Formula & System & Method & Remark & Result \\
\hline
wurtzite GaN doped with 33.3% In on the cation sites & (0001) film at +2% biaxial strain, one quasi-random Ga32In16N48 cell & r2SCAN+rVV10 & the same calculation in HSE06 missed its lab check & calculated band gap (counting any defect levels) 1.2 eV \\
ferroelectric orthorhombic ZrO$_2$ & Zr-site Ni & r2SCAN with HSE06 band edges & less sure for a partly filled d or f shell; the host's gap may be too narrow; this method missed its lab check & transition level above valence band (0/-1) 1.44 eV; transition level below conduction band (0/-1) 4.06 eV; transition level above valence band (-1/-2) 1.86 eV; transition level below conduction band (-1/-2) 3.64 eV \\
tetragonal MgF$_2$ & interstitial Si & DD-RSH-CAM & a lower state may be missing; the host's gap may be too wide; this method missed its lab check & transition level above valence band (+4/+2) 8.10 eV; transition level below conduction band (+4/+2) 6.10 eV; transition level above valence band (0/-1) 11.25 eV; transition level below conduction band (0/-1) 2.96 eV; transition level above valence band (-1/-3) 12.72 eV; transition level below conduction band (-1/-3) 1.48 eV \\
the reaction NH2* → NH* + H* on Mo(321) & - & r2SCAN+rVV10//rev-vdW-DF2 & not checked against measurements & reaction energy (each species adsorbed separately) -0.48 eV \\